Calculated properties

Al₄MoNbNi₂ in P4̄m2
functional: r2SCAN
a-axis length: 3.689 Å
c-axis length: 8.307 Å

ordered Ba₀.₅Sr₀.₅Al₂ in F4̄3m
functional: HISS+SOC
N(E) within ~0.4 eV of E_F: 0.415 states/eV per atom

MoO₁₁Ta₂W in R3m, zirconium-for-tantalum substitution (Zr(Ta)) (site 2 of 2), 1 in 4
functional: HSE06
remark: doubtful: it includes the strain energy of another functional's geometry
energy of substitution: 1.73 eV

NbNi₄Rh in F4̄3m
functional: PBEsol+DMFT
largest persistent d-electron local moment in the paramagnet: 0.153 μ_B
maximum equal-time d-shell moment: 1.747 μ_B

ordered V₂In₀.₅Ga₀.₅C in P6̄m2
functional: HSE06
remark: doubtful: it includes the strain energy of another functional's geometry
E_form: -0.54 eV per atom

AlMg₂NaS₄ in I4̄2m
functional: LDA
remark: doubtful
reciprocal of the direction-averaged inverse hole effective mass: 1.710 m₀

ordered TaW₀.₂₅Mo₀.₇₅ in Pmmm
functional: HSE03
N(E) within ~0.4 eV of E_F: 0.725 states/eV per atom

NbSiTa in Fmmm, (110)-oriented surface, 8.8 Å film
functional: r2SCAN
⟨d_NN⟩: 2.597 Å
distance between the top and bottom atomic planes of the slab: 7.094 Å
smallest interatomic separation: 2.537 Å

CoH₆LiNa₂ in Fm3̄m, (110)-oriented surface, 4.9 Å film
functional: HSE06
theoretical band gap E_g: 4.28 eV

AlB2-type B₂Hf, palladium-for-hafnium substitution (Pd(Hf)), 1 in 8
functional: PBEsol+DMFT
largest persistent d-electron local moment in the paramagnet: 0.025 μ_B
maximum equal-time d-shell moment: 0.901 μ_B

PtSeTe in P2₁/m
functional: r2SCAN
remark: doubtful: it includes the strain energy of another functional's geometry
E_form: -0.41 eV per atom

ScSeS in P-1, (100) surface, 3.7 Å film
functional: r2SCAN
theoretical band gap E_g: 0.84 eV

HfSSe in P2₁/m, atomically thin sheet, 2 layers
functional: LDA
cleaving energy: 0.21 J/m2

Al₂As₅B₂In in R3m, (112̄0)-oriented surface, 5.7 Å film
functional: HISS
remark: doubtful: it includes the strain energy of another functional's geometry
surface energy: 0.48 J/m2

SnTi₂ in P6₃/mmc, yttrium-for-tin substitution (Y(Sn)), 1 in 12
functional: SOGGA11
remark: doubtful: the average over energy may be far from the value at the Fermi level itself, and can even change the other way
N(E) within ~0.4 eV of E_F: 1.027 states/eV per atom

ThOPo in P4/nmm, sheet, 2 layers
functional: HISS
electron affinity χ: 4.12 eV